Computed values

Compound; Symmetry; System; Method; Remark; Result
hydrogen-terminated germanium (100)-(2×1) with one hydrogen atom at each end of every dimer; -; "band of the N-C stretch of CH3 bonded to N (mixed with the N-C stretch of CH2 bonded to C and N; C-C stretch of CH3 bonded to C; the higher in wavenumber of 2 such; 2 modes per cell) at the reacting site after the step Ge-H* + Hf(NEtMe)4 → Ge-Hf(NEtMe)3* + HNEtMe, simulation cell of 1.3 nm²"; DFT (PBEsol); "not checked against measurements; the product may have lower forms; rough, from few k-points"; IR intensity per cell summed over both in-plane directions 40 km/mol
amorphous In-Ga-Zn oxide (In:Ga:Zn = 1:4:1); -; "Ga atom (bonded to 5 O; 3.34 Å from the defect) at an O vacancy (charge 0; the missing O was bonded to 1 In and 2 Ga; nearest metals Ga at 1.8 Å, In at 1.8 Å, Ga at 2.6 Å, Ga at 3.3 Å and Ga at 3.3 Å)"; LAK on r2SCAN geometries; "such values missed their lab check; a learned potential made the glass"; ⁷¹Ga quadrupole coupling constant (C_Q) 3.9 MHz
amorphous In-Ga-Zn oxide (In:Ga:Zn = 2:3:1); -; "O atom (bonded to 2 In and 1 Ga; 2.91 Å from the defect) at an O vacancy with one H 4.2 Å away (charge -1; as H on metal; the missing O was bonded to 2 In and 2 Ga; the metals nearest to the vacant site are In at 1.6 Å, Zn at 1.8 Å, Ga at 1.9 Å, Ga at 3.1 Å and Ga at 3.6 Å)"; DFT (r2SCAN); "such values missed their lab check; a learned potential made the glass; it may ionize in a larger cell; metals trap two of the electrons, and in HSE06 such forms are almost never as stable as charge +1"; "C_Q (e²qQ/h) of ¹⁷O 5.08 MHz; quadrupolar asymmetry 0.55"
amorphous Ga-Zn oxide (Ga:Zn = 1:1); -; "O atom (bonded to 1 Ga and 2 Zn; 2.81 Å from the defect) at interstitial H (charge -1; as a hydroxyl; nearest metals Zn at 2.4 Å, Zn at 2.4 Å, Zn at 2.5 Å, Zn at 2.6 Å and Ga at 2.7 Å)"; DFT (r2SCAN); "not checked against measurements; a learned potential made the glass; metals trap two of the electrons; includes a lasting rearrangement of the glass; without the cell's charged background, about 0.2 eV higher per unit of positive charge; with the core hole its sign may differ"; "initial-state ΔBE(O 1s) vs. the O mean in the defect-free film -0.64 eV; initial-state O 1s core-level binding energy shift relative to the same atom in the defect-free structure -0.34 eV"
single Zr atom on freestanding pristine monolayer 1T-HfSe2; -; -; rev-vdW-DF2 on r2SCAN+rVV10 geometries; "not checked against measurements; assumes that the spin changes freely"; out-of-plane migration barrier through the layer from the landing site 1.80 eV
rhenium at the coincidence-lattice interface of copper (111) with the nitrogen-terminated (0001) face of WC-type TaN; -; one solute per 0.66 nm² of interface, lattice-matched at 4:3 surface cells with a 30° twist, mismatch strain of -0.6% and -0.6% taken up by TaN; DFT (r2SCAN); "not checked against measurements; an idealized interface, with no sites tried inside the TaN; the fracture surfaces are metastable"; surface segregation energy E_seg^surf relative to substitution in bulk Cu, solute on the Cu fracture surface (negative if bound) 0.11 eV
4H-silicon carbide; -; Si_{C}–O_{i} center, C(h) site, total magnetization 1 μ_B (q = -1) and 0 μ_B (q = -2); hybrid DFT (HSE06); "one charge is never the lowest (negative U); such values missed their lab check"; "Franck–Condon shift d_FC in charge state -1, from the geometry of charge state -2 0.75 eV; Huang–Rhys factor for lattice relaxation after the charge-state change -2 → -1, evaluated in charge state -1 16; effective harmonic phonon energy of the q = -1 potential energy curve in the -1/-2 configuration coordinate diagram 44 meV; Franck–Condon shift d_FC in charge state -2, from the geometry of charge state -1 0.74 eV; Huang–Rhys factor for lattice relaxation after the charge-state change -1 → -2, evaluated in charge state -2 15; effective harmonic phonon energy of the q = -2 potential energy curve in the -1/-2 configuration coordinate diagram 44 meV"
TiSi2; Cmcm; K migration by the vacancy mechanism, on Si's site, paired with a vacancy of Si, axes a < c < b; RPBE on r2SCAN geometries; the same calculation in r2SCAN missed its lab check; activation energy of diffusion at a fixed vacancy concentration 0.34 eV
substitutional Cu_Al at the coincidence boundary between NiAl (110) and N-terminated wz-AlN (000-1); -; one solute per 0.93 nm² of interface, lattice-matched at 8:11 surface cells with a 12.4° twist, mismatch strain of 3.7% and -2.7% taken up by AlN; DFT (r2SCAN); "this method missed its lab check; an idealized interface, with no sites tried inside the AlN; the conductor would break within itself first"; "Rice-Wang change in cleavage work per impurity atom (negative when embrittling), impurity left on the NiAl side of the cleaved interface -0.08 eV; change in ideal work of separation per unit area on solute segregation, solute remaining on the NiAl surface -0.01 J m-2"
Ru(0001), with a quarter layer of O in hcp hollows (2×2); -; band of the Ru-C stretch of CH3 bonded to Ru (one mode per cell) at the reacting site after the step Pt(MeCp)Me3 → Pt(MeCp)Me2* + Me*, 1.0 nm² cell; rev-vdW-DF2; "not checked against measurements; the product may have lower forms"; IR intensity per cell from the dynamic dipole normal to the surface 0.5 km/mol
β-Si3N4(0001) slab whose surface carries 6.0 F atoms and 6.0 NH species per nm²; -; ligand transfer F* + AlCl2(CH3) → Cl* + AlFCl(CH3), which hands Cl to a top Si atom (originally bonded to 3 N and 1 F), cell area 1.50 nm²; r2SCAN+rVV10; -; d(Cl–Si) of the new bond in the product 2.07 angstrom
cubic trinickel silicide; Pm-3m, cubic; Zn_{Si} center, chemical potentials bounded by the elemental phases or spontaneous vacancy formation, competing compounds not considered; optB86b-vdW on r2SCAN geometries; not checked against measurements; "dissolution energy of Zn from bulk Zn (Ni-rich) -0.52 eV; dissolution energy of Zn from bulk Zn (Si-rich) 1.29 eV"
orthorhombic tantalum(V) nitride; -; K_{Ta} center, site 8f (6 × N, mean bond length 2.09 Å); DD-RSH-CAM; a charge may not be stable; "ZPL energy for electron capture by the +3 charge state 1.89 eV; E_rel (e⁻ capture at q = +3) 0.74 eV; mean phonon energy of the q → q − 1 electron-capture transition with q = +3 63 meV; Huang–Rhys factor S (lower bound, electron capture, q = +3) 11.7; classical barrier for nonradiative electron capture in the +3 charge state 0.44 eV; PL peak position for radiative electron capture by the +3 charge state 1.14 eV"
α-AlF3(11-20); -; ligand transfer F* + SiCl2(CH3)2 → Cl* + SiFCl(CH3)2, which hands Cl to a top Al atom (originally bonded to 5 F), cell area 1.39 nm²; transition-state theory on rev-vdW-DF2//r2SCAN+rVV10; "r2SCAN+rVV10 missed its lab check on barriers; the products lie above the transition state"; "common logarithm of the reaction frequency per free site in s⁻¹ at 150 °C, gas supplied at 1 Torr 3.2; common logarithm of the reaction frequency per free site in s⁻¹ at 250 °C, gas supplied at 1 Torr 2.4; common logarithm of the reaction frequency per free site in s⁻¹ at 350 °C, gas supplied at 1 Torr 1.9; log10 of the rate constant (s⁻¹) from the adsorbed state at 150 °C 5.6; log10 of the rate constant (s⁻¹) from the adsorbed state at 250 °C 6.8; log10 of the rate constant (s⁻¹) from the adsorbed state at 350 °C 7.6"
amorphous In-Ga-Zn-O (In:Ga:Zn = 1:1:4); -; "O atom (bonded to 1 Ga and 3 Zn; 3.31 Å from the defect) at an O vacancy with one H 3.8 Å away (charge -1; as H on metal; the missing O was bonded to 1 In, 1 Ga and 2 Zn; the metals nearest to the vacant site are Zn at 1.6 Å, In at 1.6 Å, Zn at 2.1 Å, Zn at 2.4 Å and Ga at 2.9 Å)"; HSE06 on r2SCAN geometries; "such values missed their lab check; a learned potential made the glass; it may ionize in a larger cell; metals trap two of the electrons, and in HSE06 such forms are almost never as stable as charge +1; the sign means little, as η is near 1"; C_Q (e²qQ/h) of ¹⁷O -2.31 MHz
hydroxylated (101) face of α-cristobalite SiO2 with 4.9 OH nm⁻² present as single silanols; -; "band of the Hf-O stretch of OH bonded to Hf (mixed with the bend of OH bonded to Hf; the 2nd highest in wavenumber of 3 such; one mode per cell) at the reacting site before the step Hf-O-H* + TiCl4 → Hf-O-TiCl3* + HCl (earlier: HfCl4 binds at O-H and loses Cl as HCl, then H2O replaces the grafted group's Cl with OH, releasing HCl (three times)), simulation cell of 1.6 nm²"; rev-vdW-DF2; -; mean internuclear distance r of the bonds taking part in the stretch 1.998 angstrom